Computed values

Within r2SCAN, a Zn atom (bonded to 5 O; 3.88 Å from the defect) at interstitial H (charge -1; as H on metal; nearest metals Zn at 1.6 Å, Zn at 1.8 Å, In at 2.7 Å, In at 2.7 Å and Zn at 3.2 Å) in glassy InGaZnO4 (remark: not checked against measurements; a learned potential made the glass; usually not the lowest form at this charge; includes a lasting rearrangement of the glass; without the cell's charged background, about 0.2 eV higher per unit of positive charge; with the core hole its sign may differ) is found to have a Zn 1s binding energy shift in the initial-state approximation, relative to the Zn mean in the pristine film of -0.22 eV and an initial-state zinc 1s core-electron binding energy minus that of the same atom without the defect of -0.06 eV.
K interstitial at the (111) ISF in Ge in Fd-3m (charge +1, relative to its lowest site in the bulk) was studied in PBEsol on rescaled r²SCAN geometries (VASP) (remark: not checked against measurements), where its segregation energy at a site with 6 germanium neighbours, 1.6 Å from the fault centre equals -1.152 eV.
The reaction N-H* + Si(nPr)(OMe)3 → N-Si(nPr)(OMe)2* + MeOH (first ligand exchange) on β-Si3N4(0001) terminated with 6.0 NH2 and 6.0 NH groups per nm² (1.50 nm² cell) was studied in transition-state theory on HSE06-D3(BJ)//r²SCAN+rVV10 (remark: r2SCAN+rVV10 missed its lab check on barriers; a higher saddle may lie on the way), where its log10 of the rate coefficient in s⁻¹ for crossing the barrier out of the adsorbed state at 100 °C equals -2.7, its log10 of the rate coefficient in s⁻¹ for crossing the barrier out of the adsorbed state at 200 °C equals 0.3, its log10 of the rate coefficient in s⁻¹ for crossing the barrier out of the adsorbed state at 300 °C equals 2.3 and its log10 of the rate coefficient in s⁻¹ for crossing the barrier out of the adsorbed state at 400 °C equals 3.7.
The C-O pair (C_i–O_i) in 4H-SiC (4H polytype, charge 0, on the C site with 4 Si at 1.88 to 1.90 Å, atom: O with 1 C at 1.48 Å and 2 Si at 1.66 to 1.74 Å, part of the defect) was studied in PBEsol ΔSCF on r²SCAN geometries (remark: such values missed their lab check), where its O 1s binding energy minus that of oxygen substituting for carbon in charge state +2 equals -0.86 eV.